We ran DFT-r2SCAN on RbLuBeS3 (Cmcm) and found that its absolute value of eQV_zz/h at the lutetium nucleus is 899 MHz, its frequency of the uppermost Lu NQR line is 192 MHz, its beryllium electric field gradient (Vzz) is -0.42 ×10²¹ V/m², its η of the EFG at Be is 0.42, its absolute value of eQV_zz/h at the beryllium nucleus is 0.532 MHz and its frequency of the uppermost Be NQR line is 0.274 MHz.